Computed values

r2SCAN+rVV10 with HSE06 band edges predicts that a monoclinic AlNbO4(110)/cubic CsF(110) heterostructure has a valence band lineup (AlNbO4 measured from CsF) of 1.88 eV and a conduction band lineup (AlNbO4 measured from CsF) of -0.35 eV.

DFT-r2SCAN predicts that AlN(0001) contacted by Ti2AlC has a specific interfacial energy of -0.10 J m⁻².

r2SCAN+rVV10 gives the cubic TiC(100)/SiO2(001) (I-42d) interface a shortest distance across the interface of 1.88 angstrom and an interface dipole (ID) of -5.12 eV.

r2SCAN+rVV10 predicts that the hexagonal Os(0001)/trigonal Ge2As2Te5(0001) interface has a shortest distance across the interface of 2.63 angstrom and an interface dipole (ID) of 1.18 eV.